[PBEsol] S4SeSr6Te (C2/m), at 1 gigapascals: average volume per atom = 28.2 Å³ per atom
[r2SCAN+D3(BJ)] AsF5Fr2O (I4mm), at 1.5 gigapascals (remark: doubtful): harmonic average of the effective mass of holes over crystal directions = 2.200 m₀